Computed values

compound & system & functional & remark & length of the new H-O bond in the product [Å] \\
\hline
amorphous SiO2 with 4.1 OH per nm² & reaction C4H12NSi* + H2O → C4H13NOSi + H* at a full inhibitor layer of bis(dimethylamino)dimethylsilane (bound by SiMe2(NMe2)2 + H* → SiC4H12N* + C2H7N; 2.1 per nm²), 1.45 nm² cell & r2SCAN+rVV10 & one patch of a glass that a learned potential made; the slab has a lower form & 1.04 \\